Q: What does HISS give for an O vacancy with added N near the interface of amorphous SiO2 on amorphous InGaZnO4 (model 2) (1.7 Å into the amorphous SiO2 from interface 1) (remark: one site in one model; includes a wider rearrangement of the stack; not checked against measurements)?
A: The energy required to remove the N atom to a free neutral atom at fixed defect charge +2 is 3.07 eV, the E_b(N) at E_F = E_V of a-InGaZnO4 (vs. free N atom, E_b > 0 means bound) is 3.07 eV and the binding energy of N relative to a free N atom (positive if bound), Fermi level at midgap of amorphous InGaZnO4 is 3.51 eV.

Q: What does HISS give for missing O atom with N added, near the boundary of amorphous Al2O3 on amorphous InGaZnO4 (1.5 Å from interface 1 on the amorphous InGaZnO4 side) (remark: one site in one model; a nearby site is lower; a lower state of another sort isn't counted; a lower structure may be missing; not checked against measurements)?
A: The energy required to remove the N atom to a free neutral atom at fixed defect charge +2 is 2.79 eV.